{"compound": "gaseous MoH(NHSi(NH2)3)(MeCp)(CO)(NO)", "method": "ωB97X-D3(BJ)", "dipole moment [D]": 3.61}
{"compound": "vacancy of B beside an adatom of H in free-standing monolayer h-BN", "method": "dielectric-dependent range-separated hybrid r2SCAN", "remark": "the conduction band edge is a weakly bound state; an unsure charge correction; such values missed their lab check", "transition level below conduction band (-1/-2) [eV]": 0.80}